Computed values

- wurtzite aluminum nitride (P6$_{3}$mc), Ge–H complex (Ge$_\text{Al}$–H$_\text{i}$), charge +1, spin 1/2, about Cs symmetry, nucleus: H with 3 Al at 1.93 to 1.99 Å and 3 N at 2.10 to 2.16 Å, part of the defect and with the most spin: r²SCAN on HSE06 geometries (remark: this charge is never the stable one) isotropic ¹H hyperfine coupling a 1177 MHz, axial ¹H hyperfine coupling b (A∥ = a + 2b) -0.82 MHz, net spin on the atom (in its Voronoi cell) 0.529 electrons